First-principles data

| formula | symmetry | method | formation energy [eV per atom] |
|---|---|---|---|
| InMnVCl$_6$ | P312 | r2SCAN meta-GGA | -1.46 |